DFT results

Au3Cu (Pm-3m), -1% uniaxial strain along [001]
functional: r²SCAN+D4
average v<sub>F</sub>: 8.947 10⁵ m/s
strain energy E<sub>s</sub>: 0.356 meV/atom
axial stress under uniaxial loading (tensile positive): -0.690 GPa

NiCu (No. 187)
functional: PBE
average v<sub>F</sub>: 3.623 10⁵ m/s